Calculated properties

With PBEsol, we obtain for HfIn2F8 [C2/m] a lowest optical phonon at the zone centre (negative if imaginary) of 35.90 cm⁻¹, a mean electronic relative permittivity of 2.589 and a long-wavelength refractive index (mean over directions) of 1.609. Calculations on RuWO5 [C2/c] with MACE-MPA-0 (machine-learned potential) yield a lowest optical phonon at the zone centre (negative if imaginary) of -176.4 cm⁻¹. Calculations on TaAg5 [P-62m] with EAM (force field) yield a lowest optical phonon at the zone centre (negative if imaginary) of 57.38 cm⁻¹. Calculations on ScRh2CoB [P4/mmm] with PET-OMat-S (machine-learned potential) yield a lowest optical phonon at the zone centre (negative if imaginary) of 126.4 cm⁻¹. Calculations on BaGa2Se2Te2 [Cccm] with PET-OMAD-S (machine-learned potential) yield a lowest optical phonon at the zone centre (negative if imaginary) of 29.06 cm⁻¹. With PET-OMat-S (machine-learned potential), we obtain for CaPt4In2Sn [R-3m] (remark: doubtful: it relaxed to a cell whose proportions differ from the given one's by over 8%) a lowest optical phonon at the zone centre (negative if imaginary) of 31.07 cm⁻¹. Calculations on Na2ScSbS4 [P2/m] with PBEsol yield a lowest optical phonon at the zone centre (negative if imaginary) of 81.19 cm⁻¹, a mean electronic relative permittivity of 8.041 and a long-wavelength refractive index (mean over directions) of 2.836. Calculations on NiRuGe2 [P21/m] with PET-OMat-S (machine-learned potential) yield a lowest optical phonon at the zone centre (negative if imaginary) of 93.39 cm⁻¹. Calculations on PdNi6Au3Sn2 [P-3m1] with SevenNet-0 (machine-learned potential) yield a lowest optical phonon at the zone centre (negative if imaginary) of 32.29 cm⁻¹. With PET-OMat-S (machine-learned potential), we obtain for BaHfP2 [P4/nmm] a lowest optical phonon at the zone centre (negative if imaginary) of 49.96 cm⁻¹. With rVV10, we obtain for Mn4Co3Ni [I4/mmm] a lowest optical phonon at the zone centre (negative if imaginary) of 190.7 cm⁻¹. Calculations on C3H6S [P21/c] with rVV10 yield a lowest optical phonon at the zone centre (negative if imaginary) of 48.87 cm⁻¹. Calculations on Lu2S2Te [Immm] with PBEsol yield a lowest optical phonon at the zone centre (negative if imaginary) of 34.28 cm⁻¹, a mean electronic relative permittivity of 7.772 and a long-wavelength refractive index (mean over directions) of 2.788. With PET-OMat-S+D3(BJ) (machine-learned potential), we obtain for KHCl2 [R-3m] a lowest optical phonon at the zone centre (negative if imaginary) of 84.42 cm⁻¹. Calculations on U3Os2NiAl3 [P-62m] with MACE-MPA-0 (machine-learned potential) yield a lowest optical phonon at the zone centre (negative if imaginary) of 54.45 cm⁻¹. Calculations on Hf2ZrTiO8 [P-42m] (+1% biaxial strain in the (001) plane) with PBEsol yield a lowest optical phonon at the zone centre (negative if imaginary) of 101.8 cm⁻¹, a mean electronic relative permittivity of 5.643, a long-wavelength refractive index (mean over directions) of 2.376 and a birefringence (extraordinary less ordinary index) of 0.001.